Crystal & Symmetry & Functional & Lowest zone-center optical phonon frequency (negative if imaginary) [1/cm] \\
\hline
CaNiSn & P4/nmm & SevenNet-l3i5 (machine-learned potential) & -49.08 \\